DFT results

crystal, system, theory, remark, result
Au3Al on amorphous ZrO2, -, r2SCAN with HSE06 band edges, a learned potential made the glass; doubtful, Φ_Bp 3.728 eV
Pnma Cr3C(011) on I-42m Cu2HgGeS4(110), -, r2SCAN+rVV10, -, shortest nearest-neighbor distance across the interface 2.19 Å; interfacial dipole energy -1.12 eV
Cu2MgSiSe4(010) [Pmn2_1] deposited on SrTa2O6(101) [Pnma], -, r2SCAN+rVV10, -, work per unit area to separate the interface into two free surfaces 0.56 J/m^2; shortest nearest-neighbor distance across the interface 1.94 Å; interfacial dipole energy 1.41 eV
Cs2PtC2(10-10) [P-3m1]/RbYS2(10-14) [R-3m] heterostructure, -, r2SCAN+rVV10 with HSE06 band edges, -, VBM of the film relative to the substrate 2.64 eV; CBM of the film relative to the substrate 0.94 eV
NbTi on an amorphous Al2O3 substrate, -, r2SCAN with HSE06 band edges, a learned potential made the glass; doubtful, Φ_Bp 4.511 eV
Ta2C(01-11) [P-3m1] deposited on LaB6(111) [Pm-3m], -, r2SCAN+rVV10, -, work per unit area to separate the interface into two free surfaces 2.35 J/m^2; shortest nearest-neighbor distance across the interface 1.66 Å; CPD 0.65 eV
"Al replacing Si at the interface between Si(111) and SiO2, abrupt interface structure", areal density 1.95 × 10¹⁴ cm⁻², DFT (r2SCAN), a nearly equal site gives another shift; includes band bending; a lone dopant may differ; an idealized interface; this method failed its lab check, dopant-induced potential step at the SiO2/Si interface (positive when SiO2 bands rise relative to Si) 1.75 eV
amorphous Ba0.5P0.5O1.5N0.17 on GaN, -, r2SCAN with hybrid band edges, a learned potential made the glass, VBM of the semiconductor relative to the insulator 0.492 eV
lanthanum replacing nickel at the NiSi0.5Ge0.5(10-1)-on-Si0.5Ge0.5(111) interface, areal density 0.94 × 10¹⁴ cm⁻², DFT (r2SCAN), another sort of site lies lower; an idealized interface; this method failed its lab check, dopant energy at the interface relative to that in bulk NiSi0.5Ge0.5 -4.23 eV; n-SBH shift relative to the undoped interface -0.01 eV
interface between Mo2C and ZnSe(001), -, r2SCAN with HSE06 band edges, this method failed a lab check: a barrier's change between two contacts on one III–V crystal; this method failed a lab check: a barrier's change between two nitrides or other such compounds on Si or Ge, Φ_Bn 1.42 eV; Φ_Bp 0.87 eV
interface between Au3Cu and Si(001), -, r2SCAN with HSE06 band edges, this method failed its lab check, Φ_Bn 0.65 eV; Φ_Bp 0.46 eV
H_i at the In0.5Ga0.5P/GaAs(001) heterointerface, areal density 1.56 × 10¹⁴ cm⁻², DFT (r2SCAN), -, ΔE (main interface site → interstitial site in bulk GaAs) 0.21 eV; relative energy of the interface interstitial (main interface site as zero) 0.00 eV; ΔE (main interface site → interstitial site in bulk In0.5Ga0.5P) -0.05 eV